Computed values

MgMnGeO4 (P4122, no. 91) by r2SCAN+U → shear modulus 69 GPa, Young's modulus 182 GPa
PdSi26C27 (F-43m, no. 216) by r2SCAN → shear modulus 177 GPa, Young's modulus 420 GPa